compound & method & adsorption energy (E$_{ads}$) of OH [eV] \\
\hline
orthorhombic LaFeO$_3$(101) surface & DFT (r2SCAN) & -0.59 \\